First-principles data

At the DFT-r2SCAN level, HfRhAl2 [Cmcm] shows a mean Bader charge on hafnium atoms of 1.53 e, a mean Bader charge on rhodium atoms of -3.72 e and a mean Bader charge on aluminum atoms of 1.10 e. At the DFT-r2SCAN level, Cs1 F6 Li1 Pd1 [P312, no. 149] shows a mean Bader charge on cesium atoms of 0.96 e, a mean Bader charge on lithium atoms of 0.92 e, a mean Bader charge on palladium atoms of 1.89 e and a mean Bader charge on fluorine atoms of -0.63 e.